First-principles data

DFT (PBE) gives cerussite (lead carbonate) a calculated bandgap of 3.34 eV. Experiment gives it a band gap of 4.4 eV.

DFT (PBEsol) gives substitutional Ti in α-chromium (with 6.25% titanium) an electronic DOS in a window of about ±0.4 eV centered on the Fermi energy of 0.642 states/eV per atom.

RPBE gives a (100) film of TaW (about 10 Å thick, with Ti for the outermost Ta) an electronic DOS in a window of about ±0.2 eV centered on the Fermi energy of 1.218 states/eV per atom.

RPBE gives neutral In on the Sc site in ScAl2InO6 (R3, No. 146) (40-atom supercell, elemental reference states) (remark: doubtful: it includes the strain energy of another functional's geometry) an E_f of 5.08 eV.

DFT (PBEsol) predicts that the (010) surface of HgZn3S4 (Cm) (9.6 Å film) has a surface energy γ of 0.37 J/m².

DFT-LDA gives neutral Se on the S site in MoSSe (P-6m2, No. 187) (in-plane strain: +2% biaxial, plane: (0001), cell size: 24 atoms, μ_i = μ_i(pure element)) (remark: doubtful: it includes the strain energy of another functional's geometry) an E_f of 0.58 eV.

PET-OMAD-S (machine-learned potential) gives In2Al2As2PSb (Amm2) a heat of formation of -0.23 eV per atom.

PBE+D3(BJ) predicts that In2SeS (P-3m1) has a volume per atom of 27.9 Å3/atom.

PBE+D3(BJ) predicts that a 2D slab of FePSe3 (R-3, No. 148) (1 layer thick) (remark: doubtful) has an electron affinity χ of 4.55 eV.

PET-OMAD-S (machine-learned potential) gives Cd-site In in Zn3CdSe4 (P-43m, No. 215) (1 out of 4) an energy of substitution of 0.46 eV.

DFT (PBEsol) gives the (0001) surface of In2S3 (R-3c) (5.9 Å film) a calculated minimum vertical band gap of 1.339 eV. As measured, bulk In2S3 (β, I41/amd) has a smallest direct gap of 2.03 eV (300 K, optical).

DFT (PBEsol) gives a neutral Ga vacancy in GaAlP2 (R3m) (28-atom cell) (remark: doubtful: the moment doesn't fit the electron count, so bands are partly filled on this k-mesh) a total spin moment m_s of the cell of 1.211 μ_B and a maximum local spin moment of 0.183 μ_B.

DFT-LDA predicts that Ga-site Zn in InGaAl2O6 (R3, No. 146) (1 out of 4) (remark: doubtful: a missing or small moment may come from starting with too little spin, or none) has a total spin moment m_s of the cell of 0.000 μ_B and a maximum local spin moment of 0.000 μ_B.

DFT (PBEsol) gives a PtRu2GaAl2(100) slab (Cmmm, No. 65) (4.2 Å slab) (remark: doubtful) an electronic density of states at the Fermi level N(E_F) of 0.980 states/eV per atom.

DFT (PBE) predicts that a WMoSi4(110) slab (Cmme, No. 67) (7.9 Å slab) has a mean nearest-neighbor separation of 2.477 Å, an extent of the slab's atomic coordinates along the surface normal of 7.408 Å and a shortest interatomic contact of 2.360 Å.

DFT (PBE) predicts that a zincblende copper(I) chloride(110) slab (11.2 Å slab) has an ionization potential of 5.62 eV.

HSE06@PBE gives Sb2STe2 (R3m, No. 160) a calculated bandgap of 0.64 eV.

DFT-LDA predicts that a 2D slab of WMoO6 (Pmn2_1, No. 31) (1 layer thick) (remark: doubtful) has an ionization potential of 8.47 eV.

DFT (PBEsol) gives a neutral S vacancy in Mo2STe3 (P3m1, No. 156) (24-atom supercell, elemental reference states) (remark: doubtful: it includes the strain energy of another functional's geometry) an E_f of 3.48 eV.

DFT (PBE) predicts that Hf-site Ti (8-fold site) in Hf5Si3N (P6_3/mcm, No. 193) (1 out of 20) has an electronic DOS in a window of about ±0.4 eV centered on the Fermi energy of 0.385 states/eV per atom.

PBE+D3 predicts that a Na2Ag3Cl5(010) slab (C2/m, No. 12) (3.9 Å slab) has a calculated bandgap of 2.98 eV.

PET-OMat-S+D3(BJ) (machine-learned potential) gives a 2D slab of InS (indium monosulfide) (R3m, No. 160) (layer count 2) a cleavage energy of 0.32 J/m².

DFT (PBE) predicts that O-site N in Sr2VReO6 (Fm-3m, No. 225) (with 16.7% nitrogen) has an electronic DOS in a window of about ±0.4 eV centered on the Fermi energy of 0.374 states/eV per atom.

r2SCAN meta-GGA gives a HfZr2Ti3N6(100) slab (C2/m, No. 12) (4.7 Å slab) an electron work function of 2.96 eV.

r2SCAN meta-GGA gives Mo-site Nb in TaMoSe3Te (P3m1, No. 156) (1 out of 4) (remark: doubtful) an electronic DOS in a window of about ±0.4 eV centered on the Fermi energy of 0.538 states/eV per atom.

HSEsol gives the (110) surface of MgO (magnesium oxide) (Fm-3m, No. 225) (11.9 Å slab) an ionization potential of 5.56 eV. In the lab, MgO (Fm-3m) shows an ionisation energy of 6.7 eV (MIES).

DFT (PBEsol) predicts that Ga-site Sn in In3GaP4 (Amm2, No. 38) (1-in-4 doping, with -0.75% equibiaxial strain parallel to (001)) has an energy of substitution of 1.22 eV.

DFT-LDA gives an ilmenite-type magnesium metasilicate(11-20) slab (7.1 Å slab) a mean nearest-neighbor separation of 1.754 Å, an extent of the slab's atomic coordinates along the surface normal of 6.620 Å and a shortest interatomic contact of 1.602 Å.

HSEsol gives Al2PAs (P-4m2, No. 115) a calculated bandgap of 1.87 eV.

RPBE gives a zincblende SnGe(110) slab (H-terminated 8.8 Å slab) a calculated minimum vertical band gap of 0.715 eV.

HSE06 hybrid DFT gives a neutral Te vacancy (next to 4 Zn) in CdZn5S3Te3 (P3m1) (36-atom cell) a calculated max. energy gap near E_F of 0.615 eV and a calculated E_gap (HOMO-LUMO) of 0.615 eV.

MS2 gives a neutral Ni vacancy in CoNiB (Fmmm, No. 69) (-2.4% biaxial strain in the (100) plane ({001} in the parent tetragonal cell), 24-atom supercell, referenced to the pure elements) (remark: doubtful: it includes the strain energy of another functional's geometry) an E_f of 1.32 eV.